Computed values

| crystal | space group | system | method | ionization energy [eV] |
|---|---|---|---|---|
| potassium hexafluoroosmate(V) | R$\bar{3}$, #148 | (11$\bar{2}$0) facet, 3.8 Å thin film | r2SCAN | 7.76 |